Calculated properties

MgNiO2 [R-3m] was studied in DFT-LDA (remark: doubtful: it includes the strain energy of another functional's geometry), where its ΔEf equals -2.05 eV per atom.